First-principles data

HSE06 on r2SCAN geometries run on amorphous InGaZnO4 of low density (5.24 g/cm³), O atom (bonded to 2 Ga and 1 Zn; 2.72 Å from the defect) at an O vacancy holding one H (charge +1; as H on metal; the missing O was bonded to 2 Ga and 1 Zn; nearest metals Ga at 1.7 Å, Ga at 1.8 Å, Zn at 3.4 Å, Ga at 3.9 Å and In at 3.9 Å) (remark: such values missed their lab check; a learned potential made the glass) finished: ¹⁷O C_Q = 4.68 MHz